[r²SCAN+SOC] Ca2Zn2In in P4/mbm, Sn substituting for In, 1 in 6 (remark: doubtful: it includes the strain energy of another functional's geometry): substitutional energy = -0.21 eV
[rev-vdW-DF2] Sn3Ge4Si5 in P1, neutral Ge vacancy (site 4 of 4), 24-atom cell, from the pure elements (remark: doubtful: it includes the strain energy of another functional's geometry): energy of formation = 1.00 eV
[BLYP] MnPd6Ni in P4/mmm, Cu substituting for Ni, 1 in 4: near-Fermi-level density of states (DOS, window half-width ≈ 0.4 eV) = 1.191 states/eV per atom, spin polarisation in the vicinity of the Fermi level = -20.54 %, largest atomic spin magnetic moment = 4.033 Bohr magnetons
[DFT (r2SCAN)] Mn-Fe-Co compound Mn6FeCo5 in No. 71, (001) surface plane, 11.9 Å slab: net spin moment = 2.59 μB/atom
[hybrid DFT (HSE06)] LaCu6In6 in C2/m, Pb substituting for In (site 2 of 3), 1 in 12: substitutional energy = 0.63 eV
[DFT (r2SCAN)] Ag3 As1 O4 in No. 218, tantalum dopant on an arsenic site (Ta_As), substituted fraction x = 1/4 (remark: doubtful: the average over energy may be far from the value at the Fermi level itself, and can even change the other way): near-Fermi-level density of states (DOS, window half-width ≈ 0.4 eV) = 0.167 states/eV per atom
[DFT (r2SCAN)] indium cadmium gallium fluoride (InCdGaF6) in No. 149, neutral interstitial hydrogen atom (H_i), 27-site supercell: total spin moment m_s of the cell = 1 Bohr magnetons, largest atomic spin magnetic moment = 0.122 Bohr magnetons
[DFT (r2SCAN)] RbCdBiBr5Cl in P1 (remark: doubtful): electron band mass = 1.09 mₑ
[SOGGA] Ba-In-Bi compound BaIn3Bi, thin (100)-oriented layer, ~7 Å thick, outermost In replaced by Ga: computed bandgap energy = 0.00 eV
[DFT-PBEsol] Cu3 Mo3 O12 W1 Y1 in No. 148: atomic volume = 10.6 Å³ per atom
[hybrid DFT (HSE06)] Ba2WO5 in Pnma, Mn substituting for W, 1 in 4: computed electronic gap between occupied and empty levels = 0.763 eV, total spin moment m_s of the cell = 1 Bohr magnetons, largest atomic spin magnetic moment = 1.458 Bohr magnetons
[hybrid DFT (HSE06)] C1 O3 Sr1 in No. 11: computed minimum direct band gap = 6.652 eV
[DFT-PBEsol] manganese cobalt gallium carbide (Mn2Co4Ga2C), thin (101)-oriented layer, with a thickness of about 8 Å, orientation given in the ordered crystal's own axes: vacuum work function = 4.94 eV
[hybrid DFT (HSE06)] Cs1 O8 P2 Ta1 in No. 12: computed largest gap near E_F = 5.111 eV, computed electronic gap between occupied and empty levels = 5.111 eV
[DFT-PBEsol] Mn2CoGe in F-43m, Rh substituting for Co, 1 in 8 (remark: doubtful): substitutional energy = -0.22 eV
[DFT (r2SCAN)] ordered AlP0.5As0.5 in No. 122 (remark: doubtful): electron band mass = 0.32 mₑ